{"formula": "RbGeSbBr6", "sg": "P312", "case": "+2% uniaxial strain along [0001]", "xc": "GGA-PBEsol", "lowest optical phonon frequency at Γ (imaginary shown as negative) [1/cm]": 16.26, "ε_∞ (isotropic average)": 4.027, "zero-frequency electronic refractive index (directional average)": 2.007, "birefringence (n_e − n_o)": -0.332}
{"formula": "Au4Cd2Sn3BiSb2", "sg": "I-42m", "xc": "GGA-PBEsol", "lowest optical phonon frequency at Γ (imaginary shown as negative) [1/cm]": 36.15}
{"formula": "MgCr2O5", "sg": "Cmcm", "xc": "r²SCAN", "lowest optical phonon frequency at Γ (imaginary shown as negative) [1/cm]": 93.44}
{"formula": "TaMo₂CN₂", "sg": "Cm, monoclinic", "xc": "GGA-PBEsol", "lowest optical phonon frequency at Γ (imaginary shown as negative) [1/cm]": 198.6, "λ_e-ph": 0.370, "mean free path l_e of conduction electrons at room temperature [nm]": 8.316}
{"formula": "AlSiCN", "sg": "P3m1, trigonal", "xc": "LDA", "lowest optical phonon frequency at Γ (imaginary shown as negative) [1/cm]": 246.7, "ε_∞ (isotropic average)": 5.718, "zero-frequency electronic refractive index (directional average)": 2.391, "birefringence (n_e − n_o)": 0.005}
{"formula": "CoIrAg", "sg": "I4mm, tetragonal", "case": "using the CoNiAg cell parameters", "xc": "r²SCAN", "lowest optical phonon frequency at Γ (imaginary shown as negative) [1/cm]": 127.5}
{"formula": "CsRbHOCl", "sg": "P1, triclinic", "xc": "GGA-PBEsol", "lowest optical phonon frequency at Γ (imaginary shown as negative) [1/cm]": 32.59, "ε_∞ (isotropic average)": 2.536, "zero-frequency electronic refractive index (directional average)": 1.593}
{"formula": "TaIrSn", "sg": "F-43m", "xc": "GGA-PBEsol", "lowest optical phonon frequency at Γ (imaginary shown as negative) [1/cm]": 160.9, "ε_∞ (isotropic average)": 18.53, "zero-frequency electronic refractive index (directional average)": 4.304, "birefringence (n_e − n_o)": 0.000}
{"formula": "SrPtGa", "sg": "P6₃/mmc, hexagonal", "xc": "GGA-PBEsol", "lowest optical phonon frequency at Γ (imaginary shown as negative) [1/cm]": 52.93, "phonon-limited basal-plane resistivity at room temperature [uOhm cm]": 15.25, "ρ_ph(300 K) along c [uOhm cm]": 32.80, "λ_e-ph": 0.461, "mean free path l_e of conduction electrons at room temperature [nm]": 7.093}
{"formula": "LaZrCo2Ga2", "sg": "P-3m1", "xc": "MACE-MPA-0 (machine-learned potential)", "lowest optical phonon frequency at Γ (imaginary shown as negative) [1/cm]": 75.20}
{"formula": "LaZn₂Sb", "sg": "P4/mmm, tetragonal", "xc": "HSE", "lowest optical phonon frequency at Γ (imaginary shown as negative) [1/cm]": 26.52}
{"formula": "NbRhNi", "sg": "I4mm, tetragonal", "xc": "GGA-PBEsol", "lowest optical phonon frequency at Γ (imaginary shown as negative) [1/cm]": 173.2}
{"formula": "Cd₂Zn₂Se₃Te", "sg": "Cm, monoclinic", "xc": "PET-OMAD-S (machine-learned potential)", "lowest optical phonon frequency at Γ (imaginary shown as negative) [1/cm]": 37.96}
{"formula": "LiVI₃", "sg": "P6₃/mmc, hexagonal", "xc": "r²SCAN", "remark": "not the ground state", "lowest optical phonon frequency at Γ (imaginary shown as negative) [1/cm]": -170.8}
{"formula": "carbon dioxide (CO₂)", "sg": "C2/c, monoclinic", "xc": "r2SCAN+D3(BJ)", "lowest optical phonon frequency at Γ (imaginary shown as negative) [1/cm]": -39.51}
{"formula": "CsKHfF₆", "sg": "P312, trigonal", "xc": "GGA-PBEsol", "lowest optical phonon frequency at Γ (imaginary shown as negative) [1/cm]": 29.04, "ε_∞ (isotropic average)": 1.926, "zero-frequency electronic refractive index (directional average)": 1.388, "birefringence (n_e − n_o)": -0.021}
{"formula": "Ru₂W₃C₂N₃", "sg": "P6̄m2, hexagonal", "xc": "MACE-MPA-0 (machine-learned potential)", "lowest optical phonon frequency at Γ (imaginary shown as negative) [1/cm]": -76.56}
{"formula": "zinc hexafluorotitanate (ZnTiF₆)", "sg": "Fm3̄m, cubic", "case": "+3% biaxial strain parallel to (001), zero out-of-plane strain", "xc": "r²SCAN", "lowest optical phonon frequency at Γ (imaginary shown as negative) [1/cm]": 59.90, "ε_∞ (isotropic average)": 2.331, "zero-frequency electronic refractive index (directional average)": 1.527, "birefringence (n_e − n_o)": -0.004}
{"formula": "LiAgO₂", "sg": "C2/c, monoclinic", "xc": "GGA-PBEsol", "lowest optical phonon frequency at Γ (imaginary shown as negative) [1/cm]": 103.5, "ε_∞ (isotropic average)": 6.947, "zero-frequency electronic refractive index (directional average)": 2.636}
{"formula": "ScZrRuFe", "sg": "F4̄3m, cubic", "case": "-2.25% biaxial strain parallel to (001), zero out-of-plane strain", "xc": "PET-OMat-S (machine-learned potential)", "lowest optical phonon frequency at Γ (imaginary shown as negative) [1/cm]": 184.5}
{"formula": "Pt₂AuCu", "sg": "P4mm, tetragonal", "xc": "GGA-PBEsol", "lowest optical phonon frequency at Γ (imaginary shown as negative) [1/cm]": 70.94, "phonon-limited basal-plane resistivity at room temperature [uOhm cm]": 7.753, "ρ_ph(300 K) along c [uOhm cm]": 9.849, "λ_e-ph": 0.355, "mean free path l_e of conduction electrons at room temperature [nm]": 12.81}
{"formula": "CaMgAu₂Sn", "sg": "I4̄m2, tetragonal", "case": "using the SrMgAu₂Sn cell parameters", "xc": "HSE", "lowest optical phonon frequency at Γ (imaginary shown as negative) [1/cm]": 45.09}
{"formula": "TaPt₅", "sg": "C2/m, monoclinic", "case": "(001) biaxial strain, ε = +3%", "xc": "GGA-PBEsol", "lowest optical phonon frequency at Γ (imaginary shown as negative) [1/cm]": 86.63}
{"formula": "FeNi₄", "sg": "Immm, orthorhombic", "case": "(100) biaxial strain, ε = +1.5%", "xc": "EAM (force field)", "lowest optical phonon frequency at Γ (imaginary shown as negative) [1/cm]": 104.9}